DFT results

| Compound | Case | Theory | Remark | Result |
|---|---|---|---|---|
| α-cristobalite SiO2(101) surface with 4.9 single silanol groups per nm² | band of the antisymmetric C-H stretch of CH3 bonded to N (the lower in wavenumber of 2 such; 3 modes per cell) at the reacting site after the step O-SiMe3* + Sn(NMe2)4 → O-Sn(NMe2)3* + SiMe3(NMe2) (earlier: SiMe3(NMe2) binds at O-H and loses NMe2 as HNMe2), 1.6 nm² per periodic cell | r²SCAN+rVV10 | such values missed their lab check in r2SCAN+rVV10; the product may have lower forms | harmonic wavenumber of the band's lowest mode 3024 cm-1; harmonic wavenumber of the band's highest mode 3058 cm-1; harmonic wavenumber (as seen by a field normal to the surface) 3029 cm-1; harmonic wavenumber (as seen by a field parallel to the surface) 3035 cm-1 |
| (110)-oriented silicon with hydrogen surface termination outside the reaction site | band of the rock of SiH3 bonded to Si (mixed with the motion of the slab's own bonds; 2 modes per cell) at the reacting site after the step SiH3CH3(g) → SiH3* + CH3* (at two bonded surface atoms (bare Si and bare Si)), 1.3 nm² per periodic cell | r²SCAN+rVV10 | the product may have lower forms | harmonic wavenumber of the band's lowest mode 523 cm-1; harmonic wavenumber of the band's highest mode 529 cm-1 |
| Ru(0001), with a quarter layer of O in hcp hollows (2×2) | band of the bend of CH bonded to two C and Ru (the 2nd highest in wavenumber of 5 such; 2 modes per cell) at the reacting site after the step RuCp2 → C10H9Ru* + H* (RuCp2 dissociates at a C-H bond of a ring), 1.0 nm² cell | r²SCAN+rVV10 | such values missed their lab check in r2SCAN+rVV10; the product may have lower forms | harmonic wavenumber of the band's lowest mode 1264 cm-1; harmonic wavenumber of the band's highest mode 1270 cm-1 |
| OH/H-terminated Ge(100)-(2×1) (one of each per dimer, all OH on the same side of the dimer row) | band of the symmetric N-C stretch of CH3 bonded to N (3 modes per cell) at the reacting site after the step O-H* + Hf(NMe2)4 → O-Hf(NMe2)3* + HNMe2, 1.3 nm² per periodic cell | r²SCAN+rVV10 | the product may have lower forms | harmonic wavenumber of the band's lowest mode 948 cm-1; harmonic wavenumber of the band's highest mode 983 cm-1 |
| (0001) surface of β-Si3N4 bearing 6.0 NH2 and 6.0 NH per square nanometer | band of the bend of CH bonded to two C and Ru (the 4th highest in wavenumber of 4 such; 5 modes per cell) at the reacting site after the step N-H* + RuCp2 → N-Ru(C5H5)* + CpH, 1.5 nm² per periodic cell | r²SCAN+rVV10 | such values missed their lab check in r2SCAN+rVV10; the product may have lower forms | harmonic wavenumber of the band's lowest mode 802 cm-1; harmonic wavenumber of the band's highest mode 882 cm-1; harmonic wavenumber (as seen by a field normal to the surface) 845 cm-1; harmonic wavenumber (as seen by a field parallel to the surface) 860 cm-1 |
| Si0.5Ge0.5(100) with OH at each dimer's Si site and H at its Ge site, arranged on alternate sides of the dimer row | band of the rock of CH3 bonded to N (mixed with the antisymmetric deformation of CH3 bonded to N; the highest in wavenumber of 3 such; 3 modes per cell) at the reacting site after the step O-H* + Hf(NMe2)4 → O-Hf(NMe2)3* + HNMe2, 1.2 nm² per periodic cell | r²SCAN+rVV10 | one random arrangement of the alloy; the product may have lower forms | harmonic wavenumber of the band's lowest mode 1278 cm-1; harmonic wavenumber of the band's highest mode 1284 cm-1 |
| TiN(111) with 1 ML O in the next-layer N positions and H on one third of the O | band of the antisymmetric Ti-O stretch of OH bonded to three Ti (8 modes per cell), 0.9 nm² per periodic cell | r²SCAN+rVV10 | such values missed their lab check in r2SCAN+rVV10; an idealized termination | harmonic wavenumber of the band's lowest mode 348 cm-1; harmonic wavenumber of the band's highest mode 356 cm-1 |
| pristine Mo(110) slab | band of the antisymmetric deformation of CH3 bonded to C (the higher in wavenumber of 2 such; 2 modes per cell) at the reacting site after the step ZnEt2 → ZnEt* + Et*, 1.1 nm² per periodic cell | r²SCAN+rVV10 | such values missed their lab check in r2SCAN+rVV10; the product may have lower forms | harmonic wavenumber of the band's lowest mode 1471 cm-1; harmonic wavenumber of the band's highest mode 1481 cm-1 |
| bare GaAs(110) | band of the antisymmetric C-H stretch of CH3 bonded to Si (6 modes per cell) at the reacting site after the step SiMe3(NMe2) → SiMe3* + NMe2*, 1.4 nm² cell | r²SCAN+rVV10 | the product may have lower forms | harmonic wavenumber of the band's lowest mode 3070 cm-1; harmonic wavenumber of the band's highest mode 3124 cm-1; harmonic wavenumber (as seen by a field normal to the surface) 3082 cm-1; harmonic wavenumber (as seen by a field parallel to the surface) 3092 cm-1 |
| adsorbate-free bixbyite-structure In2O3(111) | band of the In-O stretch of O bonded to In and Mo (2 modes per cell) at the reacting site after the step MoO2Cl2 → MoO2Cl* + Cl*, 1.8 nm² per periodic cell | r²SCAN+rVV10 | such values missed their lab check in r2SCAN+rVV10; other bonds also changed, which the equation doesn't show; noisy force constants; the product may have lower forms; less sure, as it couples to atoms that were held | harmonic wavenumber of the band's lowest mode 344 cm-1; harmonic wavenumber of the band's highest mode 366 cm-1; harmonic wavenumber (as seen by a field normal to the surface) 365 cm-1; harmonic wavenumber (as seen by a field parallel to the surface) 345 cm-1 |
| pristine Ir(111) slab | band of the rock of CH3 bonded to N (mixed with the antisymmetric deformation of CH3 bonded to N; the highest in wavenumber of 4 such; 3 modes per cell) at the reacting site after the step Hf(NMe2)4 → Hf(NMe2)3* + NMe2*, 1.0 nm² per periodic cell | r²SCAN+rVV10 | such values missed their lab check in r2SCAN+rVV10; the product may have lower forms | harmonic wavenumber of the band's lowest mode 1232 cm-1; harmonic wavenumber of the band's highest mode 1269 cm-1 |
| 4H-SiC(0001), with one H on each top Si atom | band of the symmetric C-H stretch of CH3 bonded to N (6 modes per cell) at the reacting site after the step Si-H* + Hf(NMe2)4 → Si-Hf(NMe2)3* + HNMe2, 1.0 nm² cell | r²SCAN+rVV10 | the product may have lower forms | harmonic wavenumber of the band's lowest mode 2938 cm-1; harmonic wavenumber of the band's highest mode 2946 cm-1; harmonic wavenumber (as seen by a field normal to the surface) 2946 cm-1; harmonic wavenumber (as seen by a field parallel to the surface) 2940 cm-1 |